First-principles data

crystal & symmetry & case & functional & remark & result \\
\hline
a-SiO$_{2}$ with an OH site density of 4.1 sites/nm² & - & reaction O-H* + Ru(cymene)(chd) → O-Ru(chd)(cymene·H)* (Ru(cymene)(chd) = (1,3-cyclohexadiene)(p-cymene)ruthenium) at a full inhibitor layer of bis(dimethylamino)dimethylsilane (bound by SiMe2(NMe2)2 + H* → SiC4H12N* + C2H7N; 2.1 per nm²), less one molecule per cell,, cell footprint 1.45 nm² & HSE06-D3(BJ)//r2SCAN+rVV10 & not checked against measurements; one patch of a glass that a learned potential made; the reference layer relaxed to a lower form; the slab has a lower form & transition-state energy (relative to the separated reactants) 1.13 eV; activation barrier (from the adsorbed state) 2.16 eV; shift of the transition-state energy by the inhibitor (inhibited less uninhibited surface, each at its best site) 0.77 eV; reaction energy (from the separated reactants to the adsorbed products) 0.35 eV \\
Si(111), with one OH on each top Si atom & - & surface O atom (bonded to Si, and to Mo of the adsorbate; 0.1 Å below the adsorbate-free surface's top heavy atom) beside the adsorbed product of the step O-H* + MoO2Cl2 → O-MoO2Cl* + HCl, coverage 0.87 per nm² & PBEsol ΔSCF on r2SCAN+rVV10 geometries & its lab check passed, but had no case like this; an idealized termination; the product may have lower forms; less sure, as electrons probably drifted into a level that the hole pulls down & core-level O 1s binding energy (from the vacuum level of the adsorbate-free surface, calibrated to one measured line) 536.45 eV \\
gas-phase dissociation TiCl3(NHtBu) → TiCl3 + NHtBu & - & - & r2SCAN-D4//ωB97X-D3(BJ) & not checked against measurements & bond dissociation energy at 0 K 3.43 eV \\
a free-standing (001) film of 6 cation layers cut from polar orthorhombic (Pca21) HfO2 & - & polar axis c, with 1 × (NH2⁻ added on the positive face and H⁺ added on the negative face) per 26 Å² cell & HSE06 on r2SCAN+rVV10 geometries & not checked against measurements & surface energy (mean of both faces, relative to the crystal and free NH3 at 0 K) 1.42 J/m²; energy relative to the bulk monoclinic (P21/c) phase and free NH3 at 0 K 460.0 meV per cation; energy of the crystal that it was cut from relative to the bulk monoclinic (P21/c) phase 72.4 meV per cation \\
interstitial Cu in amorphous HfSiO$_{4}$ & - & q = -1, midgap Fermi level, mean over the most stable site in each supercell & r²SCAN & not checked against measurements; a learned potential made the glass & solution energy (against bulk Cu) 3.11 eV; solution energy (against a free Cu atom) -0.78 eV \\
Al$_{4}$Ca & I4/mmm, no. 139 & point defect Ca$_\text{i}$ & RPBE + transition-state theory with r2SCAN vibrations & the same calculation in r2SCAN missed its lab check on diffusion in compounds; a lower path may exist & log10 of the defect's own diffusion coefficient in cm²/s at 300 °C (in the basal plane) -9.7 \\
sapphire (Al$_{2}$O$_{3}$) & - & H$_\text{i}$-C$_\text{O}$ pair, charge 0, C1 symmetry, local vibrational mode: the 2nd highest of 2, a bend or wag of H across its bond to C & RPBE at r2SCAN's lattice & - & harmonic wavenumber 1159 cm-1 \\
hydrogen at the Σ7 (21$\bar{3}$0)[0001] symmetric tilt grain boundary in hcp ruthenium & - & 1 solute atom per 0.61 nm² & GGA-PBEsol & only its sign in r2SCAN was checked against measurements; the host has moments that may be an artifact & Rice-Wang change in the work of separation per solute atom (negative if embrittling) (solute at its most stable site on either fracture surface) -0.53 eV \\